According to PBE, ZrRu3C (Pm-3m) has a volume of 13.7 Å³/atom.